6.25 cat.% La + 3.12 cat.% Ti co-doped tetragonal ZrO2 (P42/nmc) with compensating O vacancies on 1.56% of O sites (fully relaxed, single Zr29La2TiO63 SQS) was studied in DFT-PBEsol (remark: not checked against measurements), where its ε∞ (mean) equals 5.54.

Within HSE06 on r2SCAN geometries, an O atom (neighbours Ga at 1.96 Å (which has 5 O), In at 2.19 Å (6 O), In at 2.19 Å (5 O), In at 2.32 Å (7 O); 3.99 Å from the defect) at an O vacancy holding one H (charge -1; as H on metal; the missing O was bonded to 3 In and 1 Zn; nearest metals Ga at 1.7 Å, In at 1.7 Å, In at 2.5 Å, In at 2.9 Å and Zn at 3.2 Å) in amorphous In-Ga-Zn oxide (In:Ga:Zn = 4:1:1) (remark: such values missed their lab check; a learned potential made the glass; metals trap two of the electrons, and in HSE06 such forms are almost never as stable as charge +1; the sign means little, as η is near 1) is found to have a ¹⁷O quadrupolar coupling constant C_Q of -2.39 MHz and a quadrupolar asymmetry of 0.94.

Within r2SCAN on r2SCAN+rVV10 geometries, an m-HfO2 (001) slab in vacuum (P21/c, 6 cation layers) (bare 2×1 slab) (remark: not checked against measurements) is found to have a surface energy (mean of both faces) of 1.8 J/m2, an energy with respect to the bulk monoclinic (P21/c) phase of 484.6 meV per cation and a magnitude of the vacuum-level offset between the two faces of 0.00 eV.

the aqueous equilibrium [NbO(OH)4(H2O)]⁻ + C6H8O7 ⇌ [Nb(C6H5O7)(OH)3]⁻ + 3 H2O (ligand, in any protonation state: citrate) was studied in ωB97M-V/SMD//B3LYP-D4 with 12 explicit outer waters (remark: not checked against measurements, and ωB97M-V/SMD's mean absolute error on binding constants is 1.8 log units), where its log_10 K (25 °C) equals 10.4 and its ΔrG° at 25 °C equals -59.2 kJ mol⁻¹.

Ti(HI)(NH)I* → Ti(NH)I* + HI* on N/Ti-terminated TiN(100) was studied in harmonic transition-state theory on optB88-vdW//rev-vdW-DF2 (remark: the same calculation in rev-vdW-DF2 missed its lab check on barriers), where its log10 k_fwd (s⁻¹) at 200 °C equals 10.1, its log10 k_fwd (s⁻¹) at 300 °C equals 10.7, its log10 k_fwd (s⁻¹) at 400 °C equals 11.1 and its log10 of the reverse rate constant in s⁻¹ at 300 °C, per site at unit coverages equals 12.7.

Within DFT-r2SCAN, a Zn atom (bonded to 4 O; 3.99 Å from the defect) at interstitial H (charge -1; as a hydroxyl; nearest metals Zn at 2.4 Å, Zn at 2.5 Å, In at 2.7 Å, Zn at 2.8 Å and Zn at 3.3 Å) in amorphous In-Ga-Zn-O (In:Ga:Zn = 1:1:2) (remark: not checked against measurements; a learned potential made the glass; metals trap two of the electrons, and in HSE06 such forms are almost never as stable as charge +1; includes a lasting rearrangement of the glass; without the cell's charged background, about 0.2 eV higher per unit of positive charge; with the core hole its sign may differ) is found to have a Zn 1s XPS binding energy shift (initial-state approximation) referenced to the mean of all Zn sites in the defect-free film of -0.23 eV and a change in the atom's initial-state Zn 1s binding energy on introducing the defect of 0.18 eV.

A primary knock-on aluminum atom in Al2O3 (α-Al2O3 structure type, 6 coordinating O atoms, supercell of 190 atoms at 0 K, launched along [1 -0.81 -0.19 -0.49] with 56.3 eV of kinetic energy, 39° from the vector to a coordinating atom, Al atom 3.1 Å ahead lying 0.7 Å off the recoil line, individual trajectory) was studied in r2SCAN molecular dynamics, where its recoil atom kinetic energy after 3.37 fs equals 50.94 eV, its recoil atom kinetic energy after 5.09 fs equals 45.06 eV, its recoil atom kinetic energy after 7.52 fs equals 39.39 eV, its recoil atom kinetic energy after 10.82 fs equals 30.58 eV, its recoil atom kinetic energy after 16.24 fs equals 10.20 eV and its recoil atom kinetic energy after 24.61 fs equals 0.80 eV.

Within transition-state theory on rev-vdW-DF2//r2SCAN+rVV10, the reaction Hf(NMe2)4 → C8H23HfN4* + H* (by C-H scission; Hf(NMe2)4 = tetrakis(dimethylamido)hafnium) at a full inhibitor layer of aniline (bound by aniline → C6H6N* + ½ H2; 2.0 per nm²), less one molecule per cell, on bare Co(0001) (1.47 nm² cell, gas at 10 Pa) (remark: not checked against measurements; assumes that the H is carried off; no path to this product was searched; with estimated vibrations) is found to have a log10 of the site-normalized net reaction rate in s⁻¹ at 150 °C, with competing channels neglected of -0.9, a log10 of the site-normalized net reaction rate in s⁻¹ at 250 °C, with competing channels neglected of -1.8 and a log10 of the site-normalized net reaction rate in s⁻¹ at 350 °C, with competing channels neglected of -2.3.

Within ωB97M-V//ωB97X-D3(BJ), gas-phase CO elimination from Fe(CO)3(PH3)⁻ yielding Fe(CO)2(PH3)⁻ (remark: not checked against measurements; the double hybrid and the other functionals disagree; a ground state's spin is unsure) is found to have a ΔE of dissociation at 0 K of 1.96 eV.

Within r2SCAN+rVV10, h-BN-like Al0.67Sc0.33N with 50% Ga substitution on the cation sublattice, layers constrained to be planar (fully relaxed, single Ga24Sc16Al8N48 SQS) is found to have a cell volume normalised by the number of cation sites of 23.01 Å³ and a lattice constant ratio (c/a) of 1.300.

An O atom (bonded to 1 Ga and 2 Zn at 1.81 to 1.95 Å) in low-density a-InGaZnO4 (ρ = 5.24 g/cm³) (non-defective cell, melt-quench realization 5) was studied in r2SCAN with semicore states (remark: such values missed their lab check; a learned potential made the glass; the sign means little, as η is near 1), where its ¹⁷O quadrupolar coupling constant C_Q equals 4.06 MHz.

V_N-V_Ga in wurtzite GaN (overall spin moment 0 μB when the defect charge is 0, 1 μB when it is -1) was studied in DFT-HSE06 (remark: a lower electronic state was found; such values missed their lab check), where its lattice relaxation energy in charge state 0, starting from the relaxed structure of charge state -1 equals 1.79 eV and its lattice relaxation energy in charge state -1, starting from the relaxed structure of charge state 0 equals 1.33 eV.

Within optB88-vdW//rev-vdW-DF2, the reaction COH(a) → CO(a) + H(a) on Al-terminated γ-TiAl(110) (remark: not checked against measurements) is found to have a ΔrE for separately adsorbed species of -0.94 eV.

an m-ZrO2 (001) slab in vacuum (P21/c, 6 cation layers) (-1.5% equibiaxial strain, adsorbate-free) was studied in one-shot HSE06 on r2SCAN+rVV10 orbitals and geometries (remark: not checked against measurements; the k-mesh can miss a band edge), where its ionization energy averaged over both surfaces equals 8.25 eV, its electron affinity χ (two-surface average) equals 3.03 eV and its calculated E_gap (counting any surface states) equals 5.2 eV.

The reaction [C2HN3]H* + RuO4 → [C2HN3]ORuO2(OH)* at a full inhibitor layer of 1,2,4-triazole (bound by triazole + OH* → C2H2N3* + H2O; 3.4 per nm²), less one molecule per cell, on amorphous SiO2 surface with an OH density of 4.1 nm⁻² (1.45 nm² periodic slab, gas held at 10 Pa) was studied in transition-state theory on rev-vdW-DF2//r2SCAN+rVV10 (remark: not checked against measurements; from a constrained structure, not a true saddle; one patch of a glass that a learned potential made; the slab has a lower form; with estimated vibrations), where its log10 of the site-normalized net reaction rate in s⁻¹ at 150 °C, with competing channels neglected equals -6.9, its log10 of the site-normalized net reaction rate in s⁻¹ at 250 °C, with competing channels neglected equals -5.6 and its log10 of the site-normalized net reaction rate in s⁻¹ at 350 °C, with competing channels neglected equals -4.7.

Within r2SCAN-D4//ωB97X-D3(BJ), the gas-phase dissociative electron attachment e⁻ + RuCpMe(CO) → RuCp(CO)⁻ + CH3 (remark: not checked against measurements) is found to have a thermodynamic energy threshold E_thr at 0 K of 1.06 eV.

Within PBE0-D3(BJ)/SMD//B3LYP-D4 with 12 explicit outer waters, the aqueous ligand exchange reaction [TiF5(OH)]²⁻ + HF → [TiF6]²⁻ + H2O (remark: not checked against measurements, and ωB97M-V/SMD's mean absolute error on binding constants is 1.8 log units) is found to have a log_10 K (25 °C) of 5.6.

Within DFT-r2SCAN, substitutional Nb on the Hf site in the Ti3AlC(001)/m-HfO2(001)/Ti3AlC(001) metal–insulator–metal stack (2.2 Å from the outermost electrode plane at interface 1, site bonded to 6 O, 7.5×10¹³ cm⁻²) (remark: one site in one model; only its sign was checked against measurements) is found to have an electron Schottky barrier shift (positive if the effective work function rises) of 0.33 eV.

the second transition state in the aqueous cleavage of the Si-N bond of Si(NH2)F2-N(SiH3)2 (a cluster model of silicon nitride) by water (3 further explicit waters, in pure water, associative path; at this point: 3 H transfers) was studied in B3LYP-D4/C-PCM, where its length of the Si–N bond to the leaving group equals 1.758 angstrom and its imaginary-mode frequency νi (magnitude) equals 462 cm^-1.

a free pair of neutral germanium and molybdenum atoms (lowest-lying state found, measured from the free-atom dissociation limit) was studied in scalar-relativistic Hartree-Fock (remark: not checked against measurements), where its V(r = 1.3 Å) equals 45.33 eV, its V(r = 1.4 Å) equals 29.69 eV, its V(r = 1.5 Å) equals 19.54 eV, its V(r = 1.6 Å) equals 12.88 eV, its V(r = 1.8 Å) equals 5.496 eV and its V(r = 2 Å) equals 2.143 eV.

H atom elimination from SnH2F2 upon gas-phase electron capture to leave the SnHF2⁻ anion was studied in PBE0-D3(BJ)//ωB97X-D3(BJ) (remark: not checked against measurements), where its thermodynamic energy threshold E_thr at 0 K equals 0.04 eV.

Within DFT-PBEsol, wurtzite AlN alloyed with Sb at 25% of the cation sites (zero stress, one Al36Sb12N48 special quasirandom structure (SQS), single-domain) (remark: the same calculation in r2SCAN+rVV10 missed its lab check) is found to have a piezoelectric coefficient d33 of 0.1 pm/V, a piezoelectric coefficient d31 of 0.6 pm/V, a piezoelectric coefficient d15 of -2.7 pm/V and a d33,f of a substrate-clamped film along the c axis of 0.61 pm/V.

A metal with a share of the trapped electrons at an O vacancy (charge 0) in amorphous In-Ga-Zn-O (In:Ga:Zn = 1:3:2) was studied in HSE06 on r2SCAN geometries (remark: such values missed their lab check, which had only other elements; a learned potential made the glass), where its average absolute ¹¹⁵In quadrupole coupling constant C_Q over 7 sites occupied by In equals 299 MHz, its ¹¹⁵In C_Q magnitude (min. of 7 In sites) equals 182 MHz, its ¹¹⁵In nuclear quadrupole coupling constant C_Q (absolute value, maximum over 7 indium sites) equals 408 MHz and its 1σ spread in the magnitude of C_Q(¹¹⁵In) across 7 In sites equals 80 MHz.

Within harmonic transition-state theory on r2SCAN+rVV10//rev-vdW-DF2, the reaction CH3CH(CH3)NCHCH* → CH3CH(CH3)N* + C2H2* on Ni/Si-terminated NiSi(111) (remark: the same calculation in rev-vdW-DF2 missed its lab check on barriers; the surface itself rearranges) is found to have a log10 k_fwd (s⁻¹) at 200 °C of -1.6, a log10 k_fwd (s⁻¹) at 300 °C of 0.9, a log10 k_fwd (s⁻¹) at 400 °C of 2.6 and a log10 of the reverse rate constant in s⁻¹ at 300 °C, per site at unit coverages of -1.7.

Within RPBE//rev-vdW-DF2, the Langmuir–Hinshelwood step MoOCl4* + B* → MoOCl3* + BCl* on the (110) surface of Mo precovered with 23.2 B per nm² (slab cell with a surface area of 1.12 nm²) (remark: the barrier may be too high, as the path starts above the reactants' lowest state; the clean surface was searched harder than the layer; DFT didn't follow the whole path; it binds differently on the clean surface) is found to have a change in transition-state energy from the clean surface, with both energies relative to the gas of 3.07 eV.

Within ωB97M-V/SMD//B3LYP-D4 with 12 explicit outer waters, the formation of the [MoO2(C2O4)(OH)(H2O)]⁻ anion by H⁺ release from aqueous [MoO2(C2O4)(H2O)2] (ligand, in any protonation state: oxalate) (remark: this method missed its lab check; the method's mean absolute error on like measurements is 1.6 log units) is found to have an acidity constant pK_a at 25 °C of -2.0 and a ΔrG° at 25 °C of -11.5 kJ mol⁻¹.

The point defect Al_i in NbAl3 [I4/mmm, #139] (Al-Al dumbbell on the Al site, approximately along ⟨001⟩, D0_22 structure) was studied in DFT-r2SCAN, where its relaxation volume V_rel calculated with a supercell of 108 lattice sites equals 19.3 Å³.

Hf0.5Zr0.5O2 (polar orthorhombic Pca2₁) doped with Sr on 3.12% of the cation sublattice and charge-balanced by vacancies on 1.56% of O sites (fully relaxed, single Zr16Hf15SrO63 SQS) was studied in r2SCAN+rVV10 (remark: not checked against measurements), where its calculated E_gap (counting any defect levels) equals 4.0 eV.

the gas-phase reaction Pt(CH3)2(CO)2 → Pt(CH3)(CO)2 + CH3 was studied in a collision-limit estimate on ωB97M-V//PBE0-D3(BJ) with Lindemann falloff (remark: not checked against measurements), where its log₁₀ kub (s⁻¹), upper bound at T = 300 °C and p(N2) = 100 Pa equals -6.6.

Li on Zn's site next to N on O's site in wurtzite ZnO [P63mc] (charge -1, C3v symmetry, local vibrational mode: the 4th highest of 4, in a phonon gap) was studied in DFT-r2SCAN (remark: its lab check passed, but had no case like this), where its harmonic wavenumber ν̃ equals 319 cm^-1.

diffusion of subsurface O toward the Al/Ni-terminated NiAl(110) surface (weakest-bound O_ads of 7 per cell (10.0 atoms nm⁻²), starting 2.15–4.3 Å below the surface and ending in the first 2.15 Å below it, both at minimum-energy sites, coadsorbates staying on the surface) was studied in r2SCAN+rVV10 on rescaled rev-vdW-DF2 geometries (remark: not checked against measurements), where its overall energy barrier without zero-point correction equals 0.58 eV.

A surface Rh atom (bonded to 9 Rh, and to O of the adsorbate; level with the adsorbate-free surface's top heavy atom; one of 3 alike) beside intact adsorbed OH on adsorbate-free Rh (111) facet (adsorbate coverage of 1.01 per nm²) was studied in RPBE ΔSCF on r2SCAN+rVV10 geometries, where its Rh 3d5/2 XPS peak position on a Fermi-referenced binding-energy scale calibrated with one measured line equals 306.90 eV and its Rh 3d5/2 binding energy shift relative to the substrate peak equals -0.32 eV.